DFT results

Mo4S3Se5 [P3m1, trigonal], P3m1 configuration, 10% heteroatomic pairs by GFN1-xTB (tight binding) (remark: doubtful: it relaxed to a cell whose proportions differ from the given one's by over 8%) → E − E(P3m1 order, 15% unlike pairs) -10.73 meV atom⁻¹